First-principles data

orthorhombic HfSi2 (space group Cmcm), V_{Si}–N_{i} pair, Si vacancy at Wyckoff 4c, nearest Si neighbor at 2.39 Å by PBEsol (remark: not checked against measurements) -> formation energy relative to the most stable N site in the extreme Hf-rich limit, where a native defect has zero formation energy 0.00 eV, formation energy relative to the most stable N site in the extreme Si-rich limit, where a native defect has zero formation energy 1.71 eV, formation energy relative to the most stable N site, at the midpoint of the chemical potential range 0.00 eV
trigonal Al3Pd2 (space group P-3m1), N_{i} defect, after kicking one palladium atom out of its site by r²SCAN (remark: not checked against measurements; a lower pair with a displaced host atom isn't counted) -> formation energy relative to the most stable N site in the extreme Pd-rich limit, where a native defect has zero formation energy 0.00 eV, formation energy relative to the most stable N site in the extreme Al-rich limit, where a native defect has zero formation energy 0.70 eV, formation energy relative to the most stable N site, at the midpoint of the chemical potential range 0.17 eV
monoclinic Mo3Al8 (space group C2/m), V_{Al}–N_{i} pair, V_Al on Wyckoff 4i with nearest neighbor Al at 2.65 Å, β = 101° by r²SCAN (remark: not checked against measurements) -> formation energy relative to the most stable N site in the extreme Al-rich limit, where a native defect has zero formation energy 2.57 eV, formation energy relative to the most stable N site in the extreme Mo-rich limit, where a native defect has zero formation energy 1.22 eV, formation energy relative to the most stable N site, at the midpoint of the chemical potential range 1.74 eV
tetragonal ZrAl3 (space group I4/mmm), V_{Al}–N_{i} pair, vacancy on the 4d Al site, in a hole beside the vacant site, D023 structure by RPBE (remark: not checked against measurements) -> formation energy relative to the most stable N site in the extreme Al-rich limit, where a native defect has zero formation energy 1.96 eV, formation energy relative to the most stable N site in the extreme Zr-rich limit, where a native defect has zero formation energy 0.42 eV, formation energy relative to the most stable N site, at the midpoint of the chemical potential range 0.83 eV